Calculated properties

formula, space group, case, theory, remark, result
monoclinic HfO2, -, "hafnium-site vanadium, charge -1, spin 1, about C1 symmetry, nucleus: O with 1 V at 2.02 Å and 2 Hf at 2.02 to 2.10 Å, 2.02 Å from the atom with the most spin", r2SCAN on HSE06 geometries, -, quadrupole coupling eQVzz/h of ¹⁷O -1.31 MHz; net spin on the atom (in its Voronoi cell) 0.014 electrons
argutite (GeO2), -, "germanium-site aluminum next to germanium-site aluminum, charge -1, spin 1/2, about Cs symmetry, nucleus: O with 2 Ge at 1.85 to 1.87 Å and 1 Al at 1.91 Å, 2.67 Å from the atom with the most spin, mean of 2 alike", r2SCAN on HSE06 geometries, -, quadrupole coupling eQVzz/h of ¹⁷O 6.40 MHz; net spin on the atom (in its Voronoi cell) 0.036 electrons
sapphire (Al2O3), -, "aluminum-site osmium, charge +1, spin 1, about C1 symmetry, nucleus: O with 3 Al at 1.90 to 2.07 Å and 1 Os at 1.98 Å, 1.98 Å from the atom with the most spin", HSE06, "not fully relaxed; the sign means little, as η is near 1", quadrupole coupling eQVzz/h of ¹⁷O 3.04 MHz; field-gradient asymmetry η 0.91
bixbyite In2O3, -, "oxygen-site nitrogen next to an indium vacancy defect, charge 0, spin 1, on the In site with 6 O at a mean 2.19 Å, about C1 symmetry, nucleus: O with 4 In at 2.17 to 2.22 Å, 2.91 Å from the atom with the most spin", PBEsol on HSE06 geometries, "the sign means little, as η is near 1", quadrupole coupling eQVzz/h of ¹⁷O -0.92 MHz
monoclinic ZrO2, P21/c, "Ga on Zr's site next to Ti on Zr's site, charge 0, spin 1/2, about C1 symmetry, nucleus: O with 1 Ga at 1.99 Å and 3 Zr at 2.22 to 2.40 Å, 2.59 Å from the atom with the most spin", r2SCAN on HSE06 geometries, "a lower, rearranged state exists", quadrupole coupling eQVzz/h of ¹⁷O -2.75 MHz; net spin on the atom (in its Voronoi cell) 0.060 electrons
bixbyite Y2O3, -, "yttrium-site calcium next to a hydrogen interstitial defect, charge -1, spin 1/2, on the Y site with 6 O at a mean 2.28 Å, about C1 symmetry, nucleus: O with 4 Y at 2.26 to 2.31 Å and 1 H at 2.50 Å, 2.5 Å from the atom with the most spin", r2SCAN on HSE06 geometries, this charge is never the stable one, quadrupole coupling eQVzz/h of ¹⁷O -0.88 MHz; net spin on the atom (in its Voronoi cell) 0.054 electrons
hafnon (HfSiO4), -, "silicon antisite on the hafnium site next to hafnium-site titanium, charge +1, spin 1/2, about C1 symmetry, nucleus: O with 1 Si at 1.68 Å and 1 Hf at 2.16 Å, with the most spin", r2SCAN on HSE06 geometries, -, quadrupole coupling eQVzz/h of ¹⁷O -10.5 MHz; net spin on the atom (in its Voronoi cell) 0.659 electrons
beta-Ga2O3, -, "oxygen-site carbon next to a lithium interstitial defect, charge 0, spin 1/2, on the O site with 4 Ga at a mean 2.01 Å, about C1 symmetry, nucleus: O with 4 Ga at 1.87 to 2.12 Å, 3.09 Å from the atom with the most spin", r2SCAN on HSE06 geometries, this charge is never the stable one, quadrupole coupling eQVzz/h of ¹⁷O -2.30 MHz; net spin on the atom (in its Voronoi cell) 0.042 electrons
rutile TiO2, P42/mnm, "titanium-site ruthenium, charge 0, spin 1, about D2h symmetry, nucleus: O with 2 Ti at 1.91 to 1.97 Å and 1 Ru at 2.00 Å, 2.0 Å from the atom with the most spin, mean of 4 alike", r2SCAN on HSE06 geometries, -, quadrupole coupling eQVzz/h of ¹⁷O -3.64 MHz; net spin on the atom (in its Voronoi cell) 0.052 electrons
hexagonal La2O3, P-3m1, "Ti on La's site, charge +2, spin 1/2, about Cs symmetry, nucleus: O with 4 La at 2.37 to 2.44 Å, 2.96 Å from the atom with the most spin, mean of 2 alike", r2SCAN on HSE06 geometries, -, quadrupole coupling eQVzz/h of ¹⁷O -0.71 MHz; net spin on the atom (in its Voronoi cell) 0.028 electrons
MgO, Fm-3m, "Cd on Mg's site, charge +1, spin 1/2, about D2h symmetry, nucleus: O with 6 Mg at 2.07 to 2.12 Å, 2.94 Å from the atom with the most spin, mean of 4 alike", r2SCAN on HSE06 geometries, -, quadrupole coupling eQVzz/h of ¹⁷O 0.15 MHz; net spin on the atom (in its Voronoi cell) 0.011 electrons
ZnGaInO4, P2/m, "zinc-site lithium next to indium-site tungsten, Ga and Zn ordered in rows, charge +1, spin 1/2, on the In site with 6 O at a mean 2.19 Å, about C1 symmetry, nucleus: O with 1 W at 2.00 Å, 1 Zn at 2.06 Å and 2 In at 2.22 to 2.24 Å, 2.0 Å from the atom with the most spin", r2SCAN on HSE06 geometries, sensitive to the k-mesh, quadrupole coupling eQVzz/h of ¹⁷O -0.81 MHz; net spin on the atom (in its Voronoi cell) 0.047 electrons
wurtzite ZnO, P63mc, "Ag on Zn's site next to N on O's site, charge +2, spin 1, about Cs symmetry, nucleus: O with 1 N at 1.26 Å and 2 Zn at 2.11 Å, 1.26 Å from the atom with the most spin", r2SCAN on HSE06 geometries, -, quadrupole coupling eQVzz/h of ¹⁷O -7.92 MHz; net spin on the atom (in its Voronoi cell) 0.450 electrons
tetragonal TiSrO3, I4/mcm, "titanium-site rhenium, charge +2, spin 1/2, about C1 symmetry, nucleus: O with 1 Re at 1.96 Å, 1 Ti at 1.99 Å and 2 Sr at 2.73 to 2.80 Å, 1.96 Å from the atom with the most spin", r2SCAN on HSE06 geometries, some of the distortion may be the host's own, quadrupole coupling eQVzz/h of ¹⁷O -2.75 MHz; net spin on the atom (in its Voronoi cell) 0.058 electrons
ZrHfO4, Pc, "hafnium-site magnesium next to hafnium-site titanium, polar orthorhombic phase, Hf and Zr in alternate (001) planes, charge -1, spin 1/2, about C1 symmetry, nucleus: O with 1 Mg at 2.10 Å, 1 Hf at 2.28 Å and 1 Zr at 2.29 Å, with the most spin", r2SCAN on HSE06 geometries, this charge is never the stable one, quadrupole coupling eQVzz/h of ¹⁷O -13.5 MHz; net spin on the atom (in its Voronoi cell) 0.799 electrons
alpha-quartz SiO2, P3221, "silicon-site silver, charge +1, spin 1, about C1 symmetry, nucleus: O with 2 Si at 1.60 to 1.62 Å, 2.54 Å from the atom with the most spin", r2SCAN on HSE06 geometries, "a lower, rearranged state exists; may be spin-contaminated", quadrupole coupling eQVzz/h of ¹⁷O -4.60 MHz; net spin on the atom (in its Voronoi cell) 0.097 electrons